Computed values

Crystal & Symmetry & Case & Method & Substitution energy E_sub [eV] \\
\hline
Al5Nb3 & #123 & Ga(Al) (next to 6 Al and 6 Nb), substitution level 1/20 & PET-OMat-S (machine-learned potential) & 0.1 \\